With PBEsol, we obtain for BiSbV2O8 (P2) (+1.5% biaxial strain in the (100) plane) a lowest optical phonon at the zone centre (negative if imaginary) of 26.20 cm⁻¹, a mean electronic relative permittivity of 4.671 and a long-wavelength refractive index (mean over directions) of 2.161.
Calculations on strontium carbonate (SrCO₃) (R3m) (+2% strain applied along the [1-100] axis) with HSE06 yield a lowest optical phonon at the zone centre (negative if imaginary) of 80.69 cm⁻¹.
With r²SCAN+D3(BJ), we obtain for Al₂AgCuC₂O₂Cl₈ (P1) (-0.75% strain applied along the [010] axis) a lowest optical phonon at the zone centre (negative if imaginary) of 28.35 cm⁻¹.
With PBEsol, we obtain for BeK₂Cs₂As₂ (R-3m) a lowest optical phonon at the zone centre (negative if imaginary) of 29.95 cm⁻¹.
With PBEsol, we obtain for SnCuNiMg (F-43m) a lowest optical phonon at the zone centre (negative if imaginary) of 106.6 cm⁻¹, an electron-phonon coupling constant λ of 0.363 and an electrons' mean free path at 300 K of 13.38 nm.
With r2SCAN, we obtain for CoPdAs (F-43m) (remark: doubtful: a missing or small moment may come from starting with too little spin, or none) a lowest optical phonon at the zone centre (negative if imaginary) of 194.3 cm⁻¹.
With r2SCAN, we obtain for TaNi2Ag (P4/mmm) a lowest optical phonon at the zone centre (negative if imaginary) of 102.5 cm⁻¹.
Calculations on ZrCu2Ge (Fm-3m) with HSE06 yield a lowest optical phonon at the zone centre (negative if imaginary) of 135.4 cm⁻¹.